r2SCAN-D4//PBE0-D3(BJ) gives the gas-phase reaction ZnMe(CF3) → Zn(CF3) + Me (remark: the same calculation in ωB97M-V missed its lab check) a bond dissociation enthalpy at 298 K of 288.7 kJ mol⁻¹.
CCSD(T)//PBE0-D3(BJ) predicts that the gas-phase reaction AlMe3(NHMe2) → AlMe3 + HNMe2 has a bond dissociation enthalpy at 298 K of 119.9 kJ mol⁻¹.
ωB97M-V//PBE0-D3(BJ) gives the gas-phase reaction Ru(EtCp)Et(CO)2 → Ru(EtCp)Et(CO) + CO (remark: this method missed its lab check) a bond dissociation enthalpy at 298 K of 132.1 kJ mol⁻¹, a Gibbs energy change on reaction at 298 K and 1 bar of 88 kJ mol⁻¹, a Gibbs energy change on reaction at 500 K and 1 bar of 56 kJ mol⁻¹ and a Gibbs energy change on reaction at 700 K and 1 bar of 24 kJ mol⁻¹.
PBE0-D3(BJ) gives the gas-phase reaction CF2 → CF + F a bond dissociation enthalpy at 298 K of 509.7 kJ mol⁻¹ and a molar reaction entropy Δ_rS_m at 298 K and 1 bar of 131 J/(mol K).
ωB97M-V//PBE0-D3(BJ) gives the gas-phase reaction HfCl3(Me-amd) → HfCl3 + Me-amd (Me-amd: N,N'-dimethylacetamidinato) (remark: not checked against measurements; unsure, as CCSD(T) disagrees) a bond dissociation enthalpy at 298 K of 491.6 kJ mol⁻¹, a Gibbs energy change on reaction at 298 K and 1 bar of 441 kJ mol⁻¹, a Gibbs energy change on reaction at 500 K and 1 bar of 404 kJ mol⁻¹ and a Gibbs energy change on reaction at 700 K and 1 bar of 368 kJ mol⁻¹.
PBE0-D3(BJ) gives the gas-phase reaction In(NMe2)(OiPr)2 → In(OiPr)2 + NMe2 (remark: not checked against measurements) a bond dissociation enthalpy at 298 K of 205.0 kJ mol⁻¹ and a molar reaction entropy Δ_rS_m at 298 K and 1 bar of 179 J/(mol K).
ωB97M-V//PBE0-D3(BJ) gives the gas-phase reaction Cu(tfac)2 → Cu(tfac) + tfac (tfac: trifluoroacetylacetonato) (remark: not checked against measurements) a bond dissociation enthalpy at 298 K of 297.9 kJ mol⁻¹, a Gibbs energy change on reaction at 298 K and 1 bar of 234 kJ mol⁻¹, a Gibbs energy change on reaction at 500 K and 1 bar of 189 kJ mol⁻¹ and a Gibbs energy change on reaction at 700 K and 1 bar of 143 kJ mol⁻¹.
PBE0-D3(BJ) gives the gas-phase reaction NbCl4(NMe2) → NbCl4 + NMe2 (remark: not checked against measurements) a bond dissociation enthalpy at 298 K of 234.0 kJ mol⁻¹ and a molar reaction entropy Δ_rS_m at 298 K and 1 bar of 186 J/(mol K).
CCSD(T)//PBE0-D3(BJ) predicts that the gas-phase reaction ZrMe4 → ZrMe3 + Me (remark: not checked against measurements) has a bond dissociation enthalpy at 298 K of 312.8 kJ mol⁻¹.
r2SCAN-D4//PBE0-D3(BJ) predicts that the gas-phase reaction TiCpF3 → TiCpF2 + F has a bond dissociation enthalpy at 298 K of 545.3 kJ mol⁻¹.
ωB97M(2)//PBE0-D3(BJ) predicts that the gas-phase reaction Ba(hfac)2 → Ba(hfac) + hfac (hfac: hexafluoroacetylacetonato) (remark: not checked against measurements) has a bond dissociation enthalpy at 298 K of 485.6 kJ mol⁻¹.
r2SCAN-D4//PBE0-D3(BJ) gives the gas-phase reaction AlMeCl2(NHMe2) → AlMeCl2 + HNMe2 (remark: this method missed its lab check) a bond dissociation enthalpy at 298 K of 155.5 kJ mol⁻¹.
CCSD(T)//PBE0-D3(BJ) gives the gas-phase reaction AuMe3(PMe3) → AuMe2(PMe3) + Me (remark: not checked against measurements) a bond dissociation enthalpy at 298 K of 243.8 kJ mol⁻¹.
PBE0-D3(BJ) predicts that the gas-phase reaction InMe2(NMe2) → InMe2 + NMe2 (remark: not checked against measurements) has a bond dissociation enthalpy at 298 K of 249.7 kJ mol⁻¹ and a molar reaction entropy Δ_rS_m at 298 K and 1 bar of 191 J/(mol K).
r2SCAN-D4//PBE0-D3(BJ) gives the gas-phase reaction InF3(C2H4) → InF3 + C2H4 (remark: this method missed its lab check) a bond dissociation enthalpy at 298 K of 75.0 kJ mol⁻¹.
CCSD(T)//PBE0-D3(BJ) predicts that the gas-phase reaction TaF5(NHMe2) → TaF5 + HNMe2 (remark: not checked against measurements) has a bond dissociation enthalpy at 298 K of 153.6 kJ mol⁻¹.
PBE0-D3(BJ) predicts that the gas-phase reaction SiCl(NMe2)3 → SiCl(NMe2)2 + NMe2 (remark: not checked against measurements) has a bond dissociation enthalpy at 298 K of 387.7 kJ mol⁻¹ and a molar reaction entropy Δ_rS_m at 298 K and 1 bar of 196 J/(mol K).
ωB97M-V//PBE0-D3(BJ) gives the gas-phase reaction CoCp(chd) → CoCp + chd (chd: 1,3-cyclohexadiene) (remark: not checked against measurements; unsure, as CCSD(T) disagrees) a bond dissociation enthalpy at 298 K of 217.3 kJ mol⁻¹, a Gibbs energy change on reaction at 298 K and 1 bar of 160 kJ mol⁻¹, a Gibbs energy change on reaction at 500 K and 1 bar of 120 kJ mol⁻¹ and a Gibbs energy change on reaction at 700 K and 1 bar of 80 kJ mol⁻¹.
CCSD(T)//PBE0-D3(BJ) predicts that the gas-phase reaction GeF3(OH) → GeF2(OH) + F has a bond dissociation enthalpy at 298 K of 531.4 kJ mol⁻¹.
ωB97M(2)//PBE0-D3(BJ) gives the gas-phase reaction Ga(C5Me5) → Ga + C5Me5 (remark: not checked against measurements) a bond dissociation enthalpy at 298 K of 339.6 kJ mol⁻¹.
PBE0-D3(BJ) predicts that the gas-phase reaction Zr(NHiPr)(NMe2)3 → Zr(NMe2)3 + NHiPr (remark: not checked against measurements) has a bond dissociation enthalpy at 298 K of 380.2 kJ mol⁻¹ and a molar reaction entropy Δ_rS_m at 298 K and 1 bar of 190 J/(mol K).
ωB97M(2)//PBE0-D3(BJ) gives the gas-phase reaction Ge(NMe2)(OiPr)3 → Ge(OiPr)3 + NMe2 (remark: not checked against measurements) a bond dissociation enthalpy at 298 K of 328.9 kJ mol⁻¹.
r2SCAN-D4//PBE0-D3(BJ) gives the gas-phase reaction MoOCl3 → MoOCl2 + Cl a bond dissociation enthalpy at 298 K of 348.4 kJ mol⁻¹.
PBE0-D3(BJ) gives the gas-phase reaction TiCl3(OEt) → TiCl2(OEt) + Cl a bond dissociation enthalpy at 298 K of 385.3 kJ mol⁻¹ and a molar reaction entropy Δ_rS_m at 298 K and 1 bar of 144 J/(mol K).
PBE0-D3(BJ) predicts that the gas-phase reaction SiCl2(NH2)2 → SiCl2(NH2) + NH2 (remark: not checked against measurements) has a bond dissociation enthalpy at 298 K of 447.6 kJ mol⁻¹ and a molar reaction entropy Δ_rS_m at 298 K and 1 bar of 174 J/(mol K).
r2SCAN-D4//PBE0-D3(BJ) gives the gas-phase reaction WF5Br → WF5 + Br a bond dissociation enthalpy at 298 K of 289.7 kJ mol⁻¹.
ωB97M-V//PBE0-D3(BJ) gives the gas-phase reaction GeHBr3 → GeHBr2 + Br a bond dissociation enthalpy at 298 K of 306.9 kJ mol⁻¹, a Gibbs energy change on reaction at 298 K and 1 bar of 263 kJ mol⁻¹, a Gibbs energy change on reaction at 500 K and 1 bar of 233 kJ mol⁻¹ and a Gibbs energy change on reaction at 700 K and 1 bar of 202 kJ mol⁻¹.
PBE0-D3(BJ) gives the gas-phase reaction Mo(OiPr)6 → Mo(OiPr)5 + OiPr (remark: not checked against measurements) a bond dissociation enthalpy at 298 K of 202.5 kJ mol⁻¹ and a molar reaction entropy Δ_rS_m at 298 K and 1 bar of 218 J/(mol K).
ωB97M(2)//PBE0-D3(BJ) gives the gas-phase reaction Fe(CO)4(PMe3) → Fe(CO)3(PMe3) + CO (remark: this method missed its lab check; far from the other functionals; a ground state's spin is unsure) a bond dissociation enthalpy at 298 K of 295.2 kJ mol⁻¹.
CCSD(T)//PBE0-D3(BJ) predicts that the gas-phase reaction ReEt(CO)5 → Re(CO)5 + Et has a bond dissociation enthalpy at 298 K of 226.2 kJ mol⁻¹.
PBE0-D3(BJ) gives the gas-phase reaction AlMe2Cl(NHMe2) → AlMe2Cl + HNMe2 (remark: this method missed its lab check) a bond dissociation enthalpy at 298 K of 133.6 kJ mol⁻¹ and a molar reaction entropy Δ_rS_m at 298 K and 1 bar of 174 J/(mol K).
PBE0-D3(BJ) gives the gas-phase reaction MoCl5Br → MoCl5 + Br a bond dissociation enthalpy at 298 K of 68.2 kJ mol⁻¹ and a molar reaction entropy Δ_rS_m at 298 K and 1 bar of 139 J/(mol K).